First-principles data

the study of adsorption in BEEF-vdW (on RPBE's structures) gives a TiMo2B2(2 0 1) slab [P4/mbm, No. 127] (slab: large) a standard deviation of the carbon adsorption energy over the BEEF-vdW ensemble of 0.23 eV, a standard deviation of the oxygen adsorption energy over the BEEF-vdW ensemble of 0.21 eV and a BEEF-vdW ensemble uncertainty in the adsorption energy difference between C and O of 0.40 eV. the study of adsorption in BEEF-vdW (on RPBE's structures) predicts that an ordered NiIn0.5Ga0.5(0001) slab [P63/mmc, No. 194] has a standard deviation of the carbon adsorption energy over the BEEF-vdW ensemble of 0.38 eV, a BEEF-vdW ensemble standard deviation of the CH3 adsorption energy of 0.08 eV and a BEEF-vdW error estimate for the adsorption energy of C relative to that of CH3 of 0.37 eV. the study of adsorption in BEEF-vdW (on RPBE's structures) gives the (001) surface of WSi [P4/nmm] (slab: large) a standard deviation of the carbon adsorption energy over the BEEF-vdW ensemble of 0.22 eV, a standard deviation of the oxygen adsorption energy over the BEEF-vdW ensemble of 0.26 eV and a BEEF-vdW ensemble uncertainty in the adsorption energy difference between C and O of 0.35 eV. the study of adsorption in BEEF-vdW (on RPBE's structures) predicts that a TiAl3-type TaPt3(1 1 2) slab (slab: large) has a standard deviation of the carbon adsorption energy over the BEEF-vdW ensemble of 0.30 eV, a standard deviation of the oxygen adsorption energy over the BEEF-vdW ensemble of 0.18 eV and a BEEF-vdW ensemble uncertainty in the adsorption energy difference between C and O of 0.43 eV.